DFT results

Task: estimate the r²SCAN result for Al2CaGe2 (space group I4/mmm, no. 139).
Answer: density 3.81 g/cm³, energy above competing phases 154 meV/atom, cohesive energy 3.74 eV/atom and states at Fermi level 0.18 per eV per atom

Task: estimate the r2SCAN+rVV10 result for KHgNO3Br2 (space group P6_3/mmc, no. 194).
Answer: density 4.20 g/cm³ and cohesive energy 3.09 eV/atom

Q: What does r2SCAN+rVV10 give for AgMg2GaTe4 (space group I-42m)?
A: The density is 4.81 g/cm³, the energy above competing phases is 15 meV/atom and the cohesive energy is 3.13 eV/atom.

Q: What does r²SCAN give for Ta2Ti2C3 (space group R-3m, no. 166)?
A: The density is 9.98 g/cm³, the energy above competing phases is 6 meV/atom, the cohesive energy is 7.77 eV/atom and the states at Fermi level is 0.19 per eV per atom.